{"formula": "MnCoPtNi(110)", "sg": "#25", "case": "4.3 Å film", "xc": "PBE", "DOS near EF (about ±0.2 eV) [states/eV per atom]": 1.214, "spin polarization P close to the Fermi level [%]": -62.05, "maximum spin magnetic moment on a single atom [μ_B]": 3.737}
{"formula": "CoIr2(0001)", "sg": "#164", "case": "19.1 Å film", "xc": "PBEsol", "DOS near EF (about ±0.2 eV) [states/eV per atom]": 1.268, "spin polarization P close to the Fermi level [%]": -13.11, "maximum spin magnetic moment on a single atom [μ_B]": 1.504}
{"formula": "SnCu", "case": "(10-10)-oriented film, about 11 Å thick, with Pt for the outermost Sn", "xc": "PBEsol", "DOS near EF (about ±0.2 eV) [states/eV per atom]": 0.356}
{"formula": "RuCo4(001)", "sg": "#12", "case": "15.8 Å film", "xc": "r2SCAN", "DOS near EF (about ±0.2 eV) [states/eV per atom]": 0.868, "spin polarization P close to the Fermi level [%]": -34.42, "maximum spin magnetic moment on a single atom [μ_B]": 2.027}
{"formula": "FeCoNi(100)", "sg": "#107", "case": "3.7 Å film", "xc": "PBE", "DOS near EF (about ±0.2 eV) [states/eV per atom]": 1.174, "spin polarization P close to the Fermi level [%]": -72.71, "maximum spin magnetic moment on a single atom [μ_B]": 2.869}
{"formula": "NiFe(100)", "sg": "#12", "case": "12.3 Å film", "xc": "PBE", "DOS near EF (about ±0.2 eV) [states/eV per atom]": 1.034, "spin polarization P close to the Fermi level [%]": -68.54, "maximum spin magnetic moment on a single atom [μ_B]": 2.811}
{"formula": "Zr2InC MAX phase", "sg": "#194", "xc": "r2SCAN+rVV10", "DOS near EF (about ±0.2 eV) [states/eV per atom]": 0.261}
{"formula": "LiAg2(0001)", "sg": "#164", "case": "6.9 Å film", "xc": "PBEsol", "DOS near EF (about ±0.2 eV) [states/eV per atom]": 0.306}
{"formula": "ZrN", "case": "(10-10)-oriented film, about 8 Å thick, with Nb for the outermost Zr", "xc": "rev-vdW-DF2", "DOS near EF (about ±0.2 eV) [states/eV per atom]": 0.407}
{"formula": "Li3Al2", "case": "(10-11)-oriented film, about 11 Å thick ({411} on the underlying cubic axes), with Cd for the outermost Li", "xc": "PBE+D3", "DOS near EF (about ±0.2 eV) [states/eV per atom]": 0.241}
{"formula": "rock-salt InN(001)", "sg": "#225", "case": "7.0 Å film", "xc": "revPBE", "DOS near EF (about ±0.2 eV) [states/eV per atom]": 0.107}
{"formula": "ScS", "case": "(001) film, about 8 Å thick, with In for the outermost Sc", "xc": "PBEsol", "DOS near EF (about ±0.2 eV) [states/eV per atom]": 0.923}
{"formula": "CoSi2", "case": "(110) film, about 8 Å thick, with Fe for the outermost Si", "xc": "BLYP", "DOS near EF (about ±0.2 eV) [states/eV per atom]": 0.876, "spin polarization P close to the Fermi level [%]": -19.69, "maximum spin magnetic moment on a single atom [μ_B]": 2.707}
{"formula": "rhombohedral Bi", "sg": "#166", "xc": "LDA", "remark": "doubtful", "DOS near EF (about ±0.2 eV) [states/eV per atom]": 0.057}
{"formula": "CuAl", "sg": "#123", "xc": "revPBE", "DOS near EF (about ±0.2 eV) [states/eV per atom]": 0.347}
{"formula": "HfGe2", "sg": "Cmcm", "case": "(001) surface, 5.6 Å film", "xc": "PBEsol", "DOS near EF (about ±0.2 eV) [states/eV per atom]": 0.476}